Calculated properties

r²SCAN run on ScIrH₃ in Cmcm, no. 63 finished: electrical resistivity of a square nanowire 8 nm wide at 300 K (r2SCAN) = 6.9 μΩ-cm
r²SCAN run on Ti₄Tc₂C₅ in P3̄m1, no. 164 finished: electrical resistivity of a square nanowire 8 nm wide at 300 K (r2SCAN) = 78.6 μΩ-cm